DFT results

Compound & Space group & System & Functional & Cell volume per atom [Å^3/atom] \\
\hline
WMoS₄ & P-6m2 & +2% (0001) biaxial strain & SevenNet-l3i5+D3(BJ) (machine-learned potential) & 18 \\
ScAlN₂ & C2/m & - & PBE & 10 \\